Calculated properties

B at the Σ5 (001) twist grain boundary in bcc Mo (most stable interstitial site, one solute atom per 0.99 nm²) was studied in r²SCAN (remark: this method missed its lab check), where its segregation energy from an interstitial site in bulk Mo (negative if bound) equals -3.45 eV.